Computed values

Formula  Space group  Case  Functional  Remark  Result
InAl₃Sb₂As₂  R3m  -  PBEsol0  -  volume 26.7 Å³ per atom
CaNS₃  R3̄  -  r2SCAN+D3(BJ)  -  volume 19.3 Å³ per atom
L12 PdCu3  Pm-3m  +0.75% uniaxial strain along [110]  WC  doubtful: the k-mesh, or the interpolation on it, may be too coarse  density of electronic states g(E) within roughly 0.2 eV on either side of the Fermi level 0.371 states/eV per atom; mean carrier speed at the Fermi energy 7.007 10⁵ m/s
Be₂Zn₅S₇  R3m  +1% biaxial strain in the (0001) plane  Hartree-Fock  -  calculated smallest valence-to-conduction band gap at the same k-point 10.63 eV